[DFT-r2SCAN] Cl substituting for Mo at the metastable form of the coincidence interface of tetragonal MoSi2(110) with O-terminated α-quartz SiO2(0001), most stable site, one solute atom per 1.59 nm², matched at 9:7 surface cells, rotated by 19°, SiO2 strained by 4.4% and 4% (remark: an idealized interface, with no sites tried inside the SiO2; the partner has distorted; the clean interface may be only metastable; a lower, rearranged form isn't counted; the host has moments that may be an artifact): smallest Cl-Si spacing around the Cl solute = 2.22 Å, smallest Cl-Mo spacing around the Cl solute = 2.64 Å, smallest Cl-O spacing around the Cl solute = 3.03 Å, Cl solute charge from Bader analysis = -0.74 e, V_Voronoi of the Cl solute = 21.6 Å³
[DFT-r2SCAN] Cl substituting for Ni at the (110) twin boundary in MnP-type NiSi, most stable site, one solute atom per 0.68 nm²: smallest Cl-Si spacing around the Cl solute = 2.13 Å, smallest Cl-Ni spacing around the Cl solute = 2.29 Å, Cl solute charge from Bader analysis = -0.88 e, V_Voronoi of the Cl solute = 15.2 Å³